First-principles data

With r2SCAN, we obtain for La3NiGa5 (P-62m, hexagonal) an average Bader volume of La of 23.0 Å3, an average Bader volume of Ni of 17.6 Å3 and an average Bader volume of Ga of 22.6 Å3.
With r2SCAN, we obtain for Li3Mn3VS8 (R-3m) an average Bader volume of Li of 3.6 Å3, an average Bader volume of Mn of 9.7 Å3, an average Bader volume of V of 9.2 Å3 and an average Bader volume of S of 25.8 Å3.
With r2SCAN+rVV10, we obtain for Tl2PbCu2Br6 (C2/m) an average Bader volume of Tl of 35.0 Å3, an average Bader volume of Pb of 25.2 Å3, an average Bader volume of Cu of 16.0 Å3 and an average Bader volume of Br of 36.8 Å3.
With r2SCAN+U, we obtain for Fr2KPuBr6 (Fm-3m, cubic) an average Bader volume of Fr of 50.9 Å3, an average Bader volume of K of 20.1 Å3, an average Bader volume of Pu of 21.0 Å3 and an average Bader volume of Br of 46.1 Å3.
Calculations on TlPu2Br6 (P-31m) with r2SCAN+U yield an average Bader volume of Tl of 35.1 Å3, an average Bader volume of Pu of 23.3 Å3 and an average Bader volume of Br of 43.4 Å3.
Calculations on Sb2O3 (Pccn, orthorhombic) with r2SCAN yield an average Bader volume of Sb of 21.4 Å3 and an average Bader volume of O of 14.3 Å3.
With r2SCAN+rVV10, we obtain for CsCd5Cl11 (C2/m, monoclinic) an average Bader volume of Cs of 37.4 Å3, an average Bader volume of Cd of 16.9 Å3 and an average Bader volume of Cl of 30.3 Å3.
With r2SCAN, we obtain for NiCu5Zn (Cm, monoclinic) an average Bader volume of Ni of 11.6 Å3, an average Bader volume of Cu of 11.5 Å3 and an average Bader volume of Zn of 11.4 Å3.
Calculations on Cu5Au4Ga (P-1, triclinic) with r2SCAN yield an average Bader volume of Cu of 11.5 Å3, an average Bader volume of Au of 18.4 Å3 and an average Bader volume of Ga of 12.1 Å3.
Calculations on Ti6O (Cmmm, orthorhombic) with r2SCAN yield an average Bader volume of Ti of 15.6 Å3 and an average Bader volume of O of 9.8 Å3.
With r2SCAN, we obtain for ScNi6Zn6 (Immm) an average Bader volume of Sc of 11.1 Å3, an average Bader volume of Ni of 12.7 Å3 and an average Bader volume of Zn of 13.1 Å3.
Calculations on NaAuP2 (C2/c) with r2SCAN yield an average Bader volume of Na of 9.4 Å3, an average Bader volume of Au of 27.6 Å3 and an average Bader volume of P of 22.1 Å3.
With r2SCAN+rVV10, we obtain for K2ReI2Br4 (C2/m, monoclinic) an average Bader volume of K of 22.9 Å3, an average Bader volume of Re of 15.7 Å3, an average Bader volume of I of 45.4 Å3 and an average Bader volume of Br of 36.9 Å3.
With r2SCAN+rVV10, we obtain for K3Tm3NpS8 (R-3m, rhombohedral) an average Bader volume of K of 21.2 Å3, an average Bader volume of Tm of 14.4 Å3, an average Bader volume of Np of 18.9 Å3 and an average Bader volume of S of 32.9 Å3.
With r2SCAN, we obtain for InSb3(PO4)6 (Pc, monoclinic) an average Bader volume of In of 11.2 Å3, an average Bader volume of Sb of 8.4 Å3, an average Bader volume of P of 2.7 Å3 and an average Bader volume of O of 15.8 Å3.
Calculations on C8H12N2O6 (P21/c, monoclinic) with r2SCAN+rVV10 yield an average Bader volume of C of 7.5 Å3, an average Bader volume of H of 4.0 Å3, an average Bader volume of O of 16.7 Å3 and an average Bader volume of N of 14.1 Å3.
Calculations on KFeRhS3 (P21/m, monoclinic) with r2SCAN yield an average Bader volume of K of 21.0 Å3, an average Bader volume of Fe of 11.3 Å3, an average Bader volume of Rh of 14.3 Å3 and an average Bader volume of S of 25.4 Å3.
With r2SCAN, we obtain for Y10Ge3Te3 (P-62m, hexagonal) an average Bader volume of Y of 20.1 Å3, an average Bader volume of Ge of 35.4 Å3 and an average Bader volume of Te of 37.0 Å3.
Calculations on Hf3NiRhAuAl3 (P-6, hexagonal) with r2SCAN yield an average Bader volume of Hf of 14.0 Å3, an average Bader volume of Ni of 24.8 Å3, an average Bader volume of Rh of 25.7 Å3, an average Bader volume of Au of 28.7 Å3 and an average Bader volume of Al of 10.0 Å3.
Calculations on Ti4MnPd15 (P4/mmm, tetragonal) with r2SCAN yield an average Bader volume of Ti of 9.6 Å3, an average Bader volume of Mn of 11.2 Å3 and an average Bader volume of Pd of 16.4 Å3.
With r2SCAN+rVV10, we obtain for Tl3DySb2S6 (C2/m) an average Bader volume of Tl of 29.1 Å3, an average Bader volume of Dy of 15.9 Å3, an average Bader volume of Sb of 20.0 Å3 and an average Bader volume of S of 27.2 Å3.
With r2SCAN, we obtain for Sc5NS4 (I4/m, tetragonal) an average Bader volume of Sc of 10.5 Å3, an average Bader volume of N of 16.6 Å3 and an average Bader volume of S of 24.0 Å3.
With r2SCAN+rVV10, we obtain for Ba2InAsTe5 (Cmc21, orthorhombic) an average Bader volume of Ba of 28.5 Å3, an average Bader volume of In of 23.1 Å3, an average Bader volume of As of 22.2 Å3 and an average Bader volume of Te of 42.9 Å3.
With r2SCAN+U, we obtain for Ca2CoO4 (P21/c, monoclinic) an average Bader volume of Ca of 11.8 Å3, an average Bader volume of Co of 8.8 Å3 and an average Bader volume of O of 14.7 Å3.